Computed values

r2SCAN+rVV10 predicts that the etch step (*O)2SiF2 + CF3(g) → (*O)SiF2(CF3) + *O• (CF3• breaking the Si-O back bond, from the Si side) on non-crystalline SiO2 bearing 4.1 fluorine atoms per nm² (before its 1.61 Å bond breaks, one Si at the site has bonded neighbors F at 1.56, 1.58 Å and O at 1.60, 1.61 Å, simulation cell area 1.45 nm²) (remark: one patch of a glass that a learned potential made; one site of one small amorphous model; the surface is metastable, as it has a lower form) has a change in the cell's outward dipole (at the transition state, from the surface before the step) of -0.10 e Å and a change in the cell's outward dipole (with the products adsorbed, from the surface before the step) of -0.09 e Å.

r2SCAN+rVV10 predicts that the reaction SiH2CH3* + H* → SiH2* + CH4(g) (elimination from an adsorbed fragment; the group's CH3 leaves with the other site's H) at two bonded surface atoms (Si-SiH2CH3 and Si-H) on otherwise passivated Si(110):H surface (simulation cell of area 1.25 nm²) (remark: other bonds change too; the path's product lies well above the lowest) has a change in the cell's outward dipole (after the step, with any gaseous product gone, from the surface before the step) of -0.07 e Å.

r2SCAN+rVV10 predicts that the etch step *Mg + *OH + HCl(g) → *Mg-Cl + H2O(g) (HCl turning OH into H2O) on hydroxylated MgO(111), with 13.1 bridging OH per nm² (in-plane cell area of 0.91 nm²) (remark: the saddle covers only a later part of the step; the saddle may be that of another motion) has a change in the cell's outward dipole (at the transition state, from the surface before the step) of -1.33 e Å.

r2SCAN+rVV10 gives the etch step (*N)2(*NH)Ti(NH2) + HCl(g) → (*N)2(*NH)TiCl + NH3(g) (HCl replacing NH2; Ti in place of the reacting Si atom) on (0001) face of beta-Si3N4 carrying 6.0 NH2 and 6.0 NH groups per square nanometer (in-plane cell area of 1.50 nm²) (remark: the saddle covers only a later part of the step) a change in the cell's outward dipole (at the transition state, from the surface before the step) of -0.33 e Å.